Computed values

Calculations on Pd2As (space group P-62m) (r2SCAN structure) with r2SCAN + Boltzmann transport with a constant mean free path (remark: not checked against measurements) yield a three-axis average of the transverse orbital MR at a field-mean free path product of 100 T nm of 2.0 %, a three-axis average of the transverse orbital MR at a field-mean free path product of 1000 T nm of 55 %, a longitudinal orbital magnetoresistance Δρ/ρ at Bℓ = 100 T nm, averaged over three axes of 0.77 % and a longitudinal orbital magnetoresistance Δρ/ρ at Bℓ = 1000 T nm, averaged over three axes of 13 %.
With optB88-vdW//r2SCAN+rVV10, we obtain for the reaction Si(nPr)(OMe)3 → Si(nPr)(OMe)2* + OMe* (Si(nPr)(OMe)3 = trimethoxy(propyl)silane) on bare (110) face of molybdenum (1.12 nm² cell) (remark: not checked against measurements) a ΔEr for forming the adsorbed products from the non-interacting reactants, with the surface annealed of -2.78 eV.
With vdW-DF2, we obtain for CF on unpassivated, bare Rh(111) (coverage 1.01 per nm², intact) (remark: the same calculation in r2SCAN+rVV10 missed its lab check) an adsorption energy (negative if bound) of -4.44 eV.
Calculations on Mn4 cluster adsorbed on clean TiN(100) (unreacted with the surface) with RPBE (remark: the same calculation in r2SCAN+rVV10 missed its lab check) yield an energy of the heaped or upright form less the flat-lying form of 0.04 eV.
Calculations on the 180° DW on (11-20) in wurtzite-type ZnO (the armchair inversion boundary, at +2% biaxial strain across the polar axis) with r2SCAN+rVV10 yield a mean bond distance around Zn atoms in the domain interior of 1.981 Å, an average length of the bonds formed by Zn at the domain boundary of 1.982 Å and an avg. Zn bond length, DW migration TS of 1.996 Å.
Calculations on CH₂C(O)CHN(CH₂)CH₂O* dissociation to CH₂N(CH₂)CHC(CH₂)O* + O* at the (111) surface of copper with harmonic transition-state theory on r2SCAN+rVV10//rev-vdW-DF2 (remark: the same calculation in rev-vdW-DF2 missed its lab check on barriers) yield a log10(k1/s⁻¹), forward step, T = 200 °C of 5.8, a log10(k1/s⁻¹), forward step, T = 300 °C of 7.0, a log10(k1/s⁻¹), forward step, T = 400 °C of 7.8 and a log10(k_rev/s⁻¹) at 300 °C, per site at unit coverages of 10.3.
Calculations on an Ag-for-Sn substitution (AgSn) in rutile tin dioxide (space group P4₂/mnm) with HSE06 hybrid DFT (remark: less sure for a partly filled d or f shell; a charge may not be stable; the host's gap may be too narrow) yield an E(-1/-2) - E_VBM of 2.79 eV and an E_CBM - E(-1/-2) of 0.07 eV.
Calculations on the gas-phase ion-pair formation e⁻ + Zn(NEtMe) → Zn⁺ + NEtMe⁻ + e⁻ with CCSD(T)//ωB97X-D3(BJ) (remark: not checked against measurements) yield a reaction threshold energy from thermochemistry at 0 K of 9.33 eV.
Calculations on an O atom (bonded to 2 In and 1 Ga; 2.84 Å from the defect) at interstitial H (charge -1; as H on metal; nearest metals In at 1.8 Å, In at 2.1 Å, Ga at 2.9 Å, In at 3.0 Å and Ga at 3.4 Å) in amorphous oxide with a metal composition of In:Ga:Zn = 2:3:1 with r2SCAN meta-GGA (remark: such values missed their lab check; a learned potential made the glass; usually not the lowest form at this charge; the sign means little, as η is near 1) yield a ¹⁷O quadrupolar coupling constant C_Q of -4.04 MHz and an electric field gradient asymmetry parameter of 1.
Calculations on a Si atom (bonded to 4 O at 1.59 to 1.67 Å; 1.9 Å into the amorphous SiO2 from the SiO2/HfO2 interface nearest the channel's upper face) in a stack of HfO2/nitrided SiO2 on Si(001) with HSE06 ΔSCF (remark: atoms' shifts narrowly missed their lab check; one small model of the interface; the frozen core made Si's shifts 12% too large in test molecules; includes this model's interface dipole) yield a ΔEB(Si 2p) referenced to the average line position inside the silicon of 3.63 eV.
Calculations on a Zn atom (neighbours O at 1.81, 1.85 and 1.97 Å; nearest metal Ga at 2.89 Å; 2.44 Å from the defect) at an O vacancy (charge +2; the missing O was bonded to 2 In and 2 Zn; nearest metals In at 2.4 Å, Zn at 2.4 Å, Zn at 2.5 Å, In at 2.7 Å and Ga at 3.4 Å) in low-density amorphous structure of InGaZnO₄ at 5.24 grams per cubic centimetre with r2SCAN meta-GGA (remark: not checked against measurements; a learned potential made the glass; without the cell's charged background, about 0.2 eV higher per unit of positive charge; with the core hole its sign may differ) yield a Zn 1s XPS binding energy shift (initial-state approximation) referenced to the mean of all Zn sites in the defect-free film of 1.03 eV and an initial-state ΔBE(Zn 1s) vs. the same atom without the defect of 1.07 eV.
Calculations on the etch step (*O)3Zr(OH) + HCl(g) → (*O)3ZrCl + H2O(g) (HCl replacing OH; Zr in place of the reacting Si atom) on single-silanol-terminated (101) surface of α-cristobalite SiO₂ with a hydroxyl density of 4.9 nm⁻² (1.63 nm² cell) with r2SCAN+rVV10 (remark: not checked against measurements) yield an overall reaction energy (isolated reactants to isolated products) of -0.39 eV, an energy of reaction from infinitely separated reactants to surface-bound products prior to desorption of -1.01 eV and an E_des of the gaseous product of 0.62 eV.